Calculated properties

Q: What does LAK on r2SCAN geometries give for a Ga atom (bonded to 4 O; 2.46 Å from the defect) at interstitial H (charge -1; as a hydroxyl; nearest metals Ga at 2.5 Å, Ga at 2.7 Å, In at 2.8 Å, Ga at 3.2 Å and Zn at 3.2 Å) in amorphous InGaZnO4 (remark: such values missed their lab check; a learned potential made the glass; it may ionize in a larger cell; metals trap two of the electrons, and in HSE06 such forms are almost never as stable as charge +1; includes a lasting rearrangement of the glass)?
A: The C_Q(⁷¹Ga) is 14.3 MHz.